Calculated properties

Q: What does DFT (r2SCAN) give for a regular Si-Si bond with added H and F near the interface of SiO2 on Si(001) (model 3) (depth in Si = 1.6 Å, relative to interface 1) (remark: one site in one model; its depth differs with its charge; this method missed its lab check)?
A: The r(Si-H) at charge 0 is 1.490 Å, the harmonic-approximation Si-H stretch wavenumber ν̃ at q = 0 is 2149 1/cm, the anharmonic Si-H stretch vibration wavenumber, q = 0 is 2071 1/cm, the harmonic Si–²H stretching frequency, charge state 0 is 1547 1/cm and the anharmonic fundamental Si–²H stretch wavenumber, charge state 0 is 1506 1/cm.

Q: What does DFT (r2SCAN) give for N on Si's site with added H near the interface of Si3N4 on Si(001) (9.0 Å into the Si from interface 2) (remark: one site in one model; the passivant doesn't stay bonded at the defect; this method missed its lab check)?
A: The r(Si-H) at charge 0 is 1.475 Å, the harmonic-approximation Si-H stretch wavenumber ν̃ at q = 0 is 2248 1/cm, the anharmonic Si-H stretch vibration wavenumber, q = 0 is 2160 1/cm, the harmonic Si–²H stretching frequency, charge state 0 is 1618 1/cm and the anharmonic fundamental Si–²H stretch wavenumber, charge state 0 is 1573 1/cm.